First-principles data

W on Mo's site beside O on S's site in free-standing monolayer 2H-MoS2 by r2SCAN+rVV10 -> charge state with the lowest formation energy at midgap E_F 0.00 e
Au adatom (on S face) on free-standing Janus 2H-MoSSe monolayer by rev-vdW-DF2 -> charge state with the lowest formation energy at midgap E_F 0.00 e
single O adatom on a freestanding 1T-PtS2 monolayer by hybrid DFT (HSE06) -> charge state with the lowest formation energy at midgap E_F 0.00 e, single stable charge state 0.00 e
CO on P's site in free-standing monolayer phosphorene by r2SCAN+rVV10 -> charge state with the lowest formation energy at midgap E_F 0.00 e
N on As's site in free-standing monolayer arsenene (buckled honeycomb) by dielectric-dependent range-separated hybrid r2SCAN (remark: a charge is only barely stable) -> charge state with the lowest formation energy at midgap E_F 0.00 e, upper limit of the stable charge-state range 1 e, lower limit of the stable charge-state range -1 e
ruthenium atom replacing hafnium in a free-standing 1T-HfS2 monolayer by dielectric-dependent range-separated hybrid r2SCAN -> charge state with the lowest formation energy at midgap E_F -1 e, upper limit of the stable charge-state range 1 e, lower limit of the stable charge-state range -2 e
Cl_S in free-standing monolayer Janus 2H-WSSe by r2SCAN+rVV10 -> charge state with the lowest formation energy at midgap E_F 1 e
single O adatom on a freestanding 1T-ZrSe2 monolayer by dielectric-dependent range-separated hybrid r2SCAN (remark: a lower state was found; a charge is only barely stable) -> charge state with the lowest formation energy at midgap E_F -2 e
vanadium on Mo's site beside an adatom of H in free-standing monolayer 2H-MoSe2 by r2SCAN+rVV10 -> charge state with the lowest formation energy at midgap E_F 0.00 e
W adsorbed on free-standing single-layer WSi2N4 by dielectric-dependent range-separated hybrid r2SCAN -> charge state with the lowest formation energy at midgap E_F 0.00 e, upper limit of the stable charge-state range 1 e, lower limit of the stable charge-state range -1 e
single Ga vacancy in a freestanding GaSe monolayer by dielectric-dependent range-separated hybrid r2SCAN -> charge state with the lowest formation energy at midgap E_F -1 e, upper limit of the stable charge-state range 1 e, lower limit of the stable charge-state range -2 e
substitutional O on the B site (O_B) in freestanding monolayer h-BN by hybrid DFT (HSE06) -> charge state with the lowest formation energy at midgap E_F 0.00 e, upper limit of the stable charge-state range 1 e, lower limit of the stable charge-state range -1 e
substitutional defect Pt_Se in an unsupported 2H-WSe2 sheet one monolayer thick by rev-vdW-DF2 -> charge state with the lowest formation energy at midgap E_F 0.00 e
substitutional defect Hf_W in an unsupported 2H-WS2 sheet one monolayer thick by r2SCAN+rVV10 -> charge state with the lowest formation energy at midgap E_F -1 e
F on Se's site in free-standing monolayer 1T-HfSe2 by rev-vdW-DF2 -> charge state with the lowest formation energy at midgap E_F 1 e
O on S's site in free-standing monolayer PdS2 (pentagonal) by dielectric-dependent range-separated hybrid r2SCAN (remark: a charge is only barely stable) -> charge state with the lowest formation energy at midgap E_F 0.00 e, upper limit of the stable charge-state range 1 e, lower limit of the stable charge-state range -1 e
Cl_Bi in free-standing monolayer BiOCl by rev-vdW-DF2 -> charge state with the lowest formation energy at midgap E_F -1 e
Mo_Si in free-standing monolayer MoSi2N4 by r2SCAN+rVV10 -> charge state with the lowest formation energy at midgap E_F 0.00 e
single Cl adatom on a freestanding 1T-ZrS2 monolayer by dielectric-dependent range-separated hybrid r2SCAN -> charge state with the lowest formation energy at midgap E_F -1 e, upper limit of the stable charge-state range 1 e, lower limit of the stable charge-state range -1 e
substitutional defect Bi_Te in an unsupported 2H-MoTe2 sheet one monolayer thick by rev-vdW-DF2 -> charge state with the lowest formation energy at midgap E_F -1 e
O adsorbed on free-standing single-layer SnO by hybrid DFT (HSE06) -> charge state with the lowest formation energy at midgap E_F 0.00 e, upper limit of the stable charge-state range 2 e, lower limit of the stable charge-state range -2 e
Zn_Ga in free-standing monolayer GaS by rev-vdW-DF2 -> charge state with the lowest formation energy at midgap E_F -1 e
vacancy of S beside a vacancy of S across the layer in free-standing monolayer GeS (puckered) by rev-vdW-DF2 -> charge state with the lowest formation energy at midgap E_F 0.00 e
free-standing puckered SnSe ML with Sn at one Se site by r2SCAN+rVV10 -> charge state with the lowest formation energy at midgap E_F 0.00 e